First-principles data

YZnTlC2 (P-4m2)
functional: SevenNet-0 (machine-learned potential)
wavenumber of the lowest-lying optical phonon at the Brillouin zone centre (negative if imaginary): -41.14 cm^-1

ordered Ge2.5Si0.5N4 (I-4)
functional: GGA-PBEsol
wavenumber of the lowest-lying optical phonon at the Brillouin zone centre (negative if imaginary): 152.9 cm^-1
ε_∞ (isotropic average): 5.597
zero-frequency electronic refractive index (directional average): 2.366
extraordinary minus ordinary refractive index: -0.003

KBiRu2O6 (Imm2)
functional: SevenNet-l3i5 (machine-learned potential)
wavenumber of the lowest-lying optical phonon at the Brillouin zone centre (negative if imaginary): 41.97 cm^-1

TiCoCu (Imma)
functional: EAM (force field)
wavenumber of the lowest-lying optical phonon at the Brillouin zone centre (negative if imaginary): 60.14 cm^-1